First-principles data

O vacancy in the interfacial region of orthorhombic HfO2(100) on amorphous SiO2, 1.9 Å from interface 1 in a-SiO2, coordinated by 2 Si by HISS (remark: one site in one model; a metastable level in HSE06; the same calculation in HSE06 missed its lab check) -> defect charge transition energy (+1/0) above the valence band edge of orthorhombic HfO2 0.97 eV
gas-phase formation of WO2(SiCl3)Cl and SiCl4 from WO2Cl2 and Si2Cl6 by silylation by ωB97X-D3(BJ) -> length of the newly formed W–Si bond in the first product 2.54 Å, Mayer bond order of the new W-Si bond in the first product 0.86, Hirshfeld atomic charge of tungsten in product 1 0.67 e, d(Si–Cl) of the new bond in the second product 2.02 Å, Si-Cl Mayer BO (bond formed, product 2) 1.25, Hirshfeld charge at the Si center of the second product 0.34 e
NbSi2 in P6_222, C40-type, [0001] tensile loading, transverse and shear stresses relaxed by r²SCAN -> volume strain εV in tension at ε = 15% 10.0 %
a layer of atomic N on the Mo(100) surface, 5.0 N atoms/nm² by r2SCAN+rVV10 on rescaled rev-vdW-DF2 geometries (remark: the same calculation in rev-vdW-DF2 missed its lab check on pure metals) -> layer adsorption energy per N atom, referenced to NH3(g) minus 3/2 H2(g), exothermic negative -1.74 eV
bare monoclinic HfO2(-111), band of the antisymmetric deformation of CH3 bonded to Si (6 modes per cell) at the reacting site after the step SiMe3Cl → SiMe3* + Cl*, 1.3 nm² cell by GGA-PBEsol (remark: such values missed their lab check in r2SCAN+rVV10; the product may have lower forms) -> intensity-weighted mean harmonic frequency 1392 cm^-1
Si30B8O72 glass (a borosilicate with cation ratio B:Si = 4:15), one He atom, at one cell's bottleneck, in a ring of 8 Si and 8 O atoms, centred 2.14 Å from the nearest atom of the undisturbed glass, closest contact He to O 2.36 Å by r2SCAN+rVV10 (remark: not checked against measurements; the glass is a bond-switching model) -> permeation activation energy EP (maximum along the most favorable pathway through the glass, measured from the free gas) 0.19 eV, ETS − E_min for diffusion (TS: highest point of the easiest path through the glass, min: lowest-energy site) 0.24 eV, ZPE correction to the activation energy of permeation 0.04 eV
amorphous InGaZnO4 slab bearing 6.9 OH per square nanometer of surface, band of the O-H stretch of OH bonded to Ga and Si (one mode per cell) at the reacting site after the step O-SiH2(NHtBu)* + H2O → O-SiH2(OH)* + tBuNH2 (earlier: SiH2(NHtBu)2 binds at O-H and loses NHtBu as tBuNH2), 1.2 nm² supercell by GGA-PBEsol (remark: not checked against measurements; one small patch, and a learned potential made the glass; the product may have lower forms) -> infrared band strength per cell for out-of-plane polarisation 37 km/mol
gaseous Co(CO)(NO)(NMe3), name: carbonyl(nitrosyl)(trimethylamine)cobalt by ωB97X-D3(BJ) -> central atom–ligand distance d(Co–C) 1.790 Å, length of the shortest bond between central Co and ligand N 1.714 Å, longest center-to-ligand Co–N distance 2.096 Å, minimum bond angle θ(C–Co–N) 110 deg, largest C–Co–N bond angle 122 deg, N–Co–N angle 127 deg
Hf0.25Zr0.75O2 in the tetragonal P42/nmc structure with Gd replacing 6.25% of the cations, charge-balanced by vacancies on 1.56% of the O sites, σ = 0, single SQS configuration, Zr23Hf7Gd2O63 by r2SCAN+rVV10 (remark: this method missed its lab check) -> ⟨ε^S⟩, static relative permittivity 41.2, lowest principal low-frequency permittivity at constant strain, electronic plus ionic 21.4, second-largest principal static permittivity at constant strain 46.8, highest principal static k value at fixed strain 55.5
bare GaAs (110) slab subjected to −1.5% in-plane strain, reaction AsH3(g) → AsH2* + H* (dissociative adsorption; AsH2 goes to the Ga atom and H to the As atom) at two bonded surface atoms (bare Ga and bare As), surface cell area 1.31 nm² by transition-state theory on ωB97M-V//r2SCAN+rVV10 (remark: r2SCAN+rVV10 missed its lab check on barriers) -> common logarithm of the barrier-crossing frequency per free site, in s⁻¹, from the gas at 1 Torr and 400 °C -3.7, common logarithm of the barrier-crossing frequency per free site, in s⁻¹, from the gas at 1 Torr and 550 °C -2.4, common logarithm of the barrier-crossing frequency per free site, in s⁻¹, from the gas at 1 Torr and 700 °C -1.6, lg(k/s⁻¹), adsorbed state → TS, at 400 °C 2.1, lg(k/s⁻¹), adsorbed state → TS, at 550 °C 4.1, lg(k/s⁻¹), adsorbed state → TS, at 700 °C 5.4
polar o-phase (Pca21) Hf0.5Zr0.5O2(001) with RuAl(110) top and bottom contacts shorted together, 8-cation-plane ordered film, CsCl-type RuAl strained to the film lattice, abrupt single-domain model, cubic fluorite as the zero of polarization, 1/2 N added for every outermost cation at the top interface, P directed away from it by r2SCAN+rVV10 (remark: not checked against measurements) -> E⊥ in the film (normal to the film plane, negative if opposing P) -0.4 MV/cm
otherwise H-covered Si(110), band of the bend of SiH bonded to three Si (4 modes per cell) beside the reacting site before the step SiHCl3(g) → SiHCl2* + Cl* (at two bonded surface atoms (bare Ge and bare Ge)), 1.3 nm² cell by rev-vdW-DF2 (remark: not checked against measurements) -> infrared band strength per cell for out-of-plane polarisation 2.7 km/mol
Ti in P6_3/mmc, free-standing 1.02 nm diameter [10-10] nanowire, 24-atom repeat unit, axial transport at 300 K by r²SCAN (remark: not checked against measurements; magnetic here, unlike the bulk, perhaps spuriously; a lower magnetic state may have been missed) -> Sharvin conductance 2.60 G₀, Sharvin conductance per unit area 0.246 ×10¹⁵ S/m², conductance per unit cross section relative to bulk in the ballistic limit 0.414, ratio of electrical conductivity to that of the bulk for a common constant relaxation time 0.235, ballistic conductance fraction max(G↑, G↓)/(G↑ + G↓) 50 %
OH-terminated α-cristobalite SiO2(101), 4.9 single SiOH/nm², reaction O-WF5* + AlMe3 → O-WMeF4* + AlMe2F (ligand swap with a co-reactant; following O-H* + WF6 → O-WF5* + HF; the grafted W is bonded to one O of the surface), surface cell area 1.63 nm² by r2SCAN+rVV10 (remark: not checked against measurements; a higher saddle may lie on the way; a lower path may exist) -> surface reaction barrier from the adsorbed reactant, E_act 0.78 eV, saddle-point energy relative to the separated reactants -0.32 eV, reverse activation energy from the adsorbed products 0.38 eV
amorphous HfOF2, reaction Hf* + 4 F* + HI(g) → Hf vacancy + HfF3I(g) + HF(g) at a top Hf atom (originally bonded to 6 F), 1.39 nm² cell by HSE06-D3(BJ)//r2SCAN+rVV10 (remark: r2SCAN+rVV10 missed its lab check on which materials etch; one site of one small amorphous model) -> total reaction energy per atom removed 2.77 eV
bilayer of a-Al2O3 on top of a-In3GaZn2O8, O atom (bonded to 1 H at 1.00 Å and 2 In at 2.13 to 2.23 Å; bonded to the added H; 2.2 Å into the amorphous In3GaZn2O8 from the interface) at C on O's site with added H (charge +5; 0.7 Å into the amorphous In3GaZn2O8 from the interface) in a stack by HSE06 ΔSCF (remark: atoms' shifts narrowly missed their lab check; one small model of the interface; includes a wider rearrangement of the stack; an unsure alignment; atoms move off their sites) -> defect-induced shift in the O 1s binding energy of the same atom 0.94 eV
Si vacancy with added 2 H near the interface of nitrided SiO2 on 4H-SiC(11-20), 2.2 Å into the 4H-SiC from interface 1 by HSE (remark: one site in one model; the defect moves or rebonds away from this site; includes a wider rearrangement of the stack; a broken-symmetry spin state; this method missed its lab check) -> ε(+2/0) − E_VBM, 4H-SiC 0.74 eV
bare wurtzite ZnO(10-10), etch step (*Cl)2(*O)2(*OH)Zn → the surface without it + ZnCl2(g) (ZnCl2 leaving; once the site has reacted with 2 HCl), 1.34 nm² cell by r2SCAN+rVV10 -> change in supercell dipole along the outward surface normal, from the pre-reaction surface to the post-reaction surface free of gaseous products 0.49 e Å
wurtzite GaN, As(N)-V(N) associate, total magnetic moment 0 μB for q = +3 and 1 μB for q = +2, metastable configuration at q = +2 by DD-r2SCAN (remark: one charge is never the lowest (negative U); such values missed their lab check) -> Franck–Condon relaxation energy in charge state +3 after a vertical transition from charge state +2 0.84 eV, electron–phonon coupling strength (Huang–Rhys factor) in charge state +3, from the geometry of charge state +2 39, effective phonon energy ħΩ in charge state +3, along the +3/+2 configuration coordinate 18 meV, Franck–Condon relaxation energy in charge state +2 after a vertical transition from charge state +3 0.94 eV, electron–phonon coupling strength (Huang–Rhys factor) in charge state +2, from the geometry of charge state +3 41, effective phonon energy ħΩ in charge state +2, along the +3/+2 configuration coordinate 20 meV
β-Si3N4(0001) with 6.0 NH2 and 6.0 NH per nm², reaction N-H* + SnCl4 → N-SnCl3* + HCl (first ligand exchange), 1.50 nm² cell by transition-state theory on HSE06-D3(BJ)//r2SCAN+rVV10 (remark: r2SCAN+rVV10 missed its lab check on barriers) -> common logarithm of the reaction rate in s⁻¹ per open site under 1 Torr of reactant gas at 300 °C 0.4, common logarithm of the reaction rate in s⁻¹ per open site under 1 Torr of reactant gas at 400 °C 0.4, log10(kf/s⁻¹) at 100 °C starting from the adsorbed pre-reaction complex -4.3, log10(kf/s⁻¹) at 200 °C starting from the adsorbed pre-reaction complex -0.9, log10(kf/s⁻¹) at 300 °C starting from the adsorbed pre-reaction complex 1.3, log10(kf/s⁻¹) at 400 °C starting from the adsorbed pre-reaction complex 2.9
Ir in Fm-3m, adsorbed atomic O on the (111) surface, O in a mid-terrace fcc site on unreconstructed vicinal (332), coordinated to 3 terrace Ir, close-packed B-type steps (triangular microfacet), terrace width 12.5 Å, one O per 8.1 Å of step by GGA-PBEsol (remark: converged only to about 0.04 eV) -> work function change relative to the clean surface 0.06 eV
(Ba, Mo) co-doped monoclinic ZrO2 (P21/c) with 3.12% Ba and 3.12% Mo on the cation sites, σ = 0, single SQS configuration, Zr30BaMoO64 by r2SCAN+rVV10 -> ⟨ε^S⟩, static relative permittivity 21.5, lowest principal low-frequency permittivity at constant strain, electronic plus ionic 17.5, second-largest principal static permittivity at constant strain 22.7, highest principal static k value at fixed strain 24.4
gaseous MgMeCl, name: chloro(methyl)magnesium by binary-encounter-Bethe (BEB) theory on G0W0 levels//ωB97X-D3(BJ) (remark: not checked against measurements) -> total ionisation cross section σ_ion for 12 eV electrons 0.450 Å², total ionisation cross section σ_ion for 15 eV electrons 2.01 Å², total ionisation cross section σ_ion for 20 eV electrons 4.55 Å², total ionisation cross section σ_ion for 30 eV electrons 7.63 Å², total ionisation cross section σ_ion for 50 eV electrons 9.67 Å², total ionisation cross section σ_ion for 70 eV electrons 9.80 Å²
RhH(CO)4* + O* → RhH(CO)3* + CO2* on Rh(111) (10.2 O/nm² precoverage), 1.57 nm² surface supercell by rev-vdW-DF2 (remark: this method missed its lab check on clean surfaces' barriers; it may split as it lands; the barrier may be too high, as the path starts above the reactants' lowest state) -> ETS − EIS, with the reactants adsorbed separately as the initial state 1.63 eV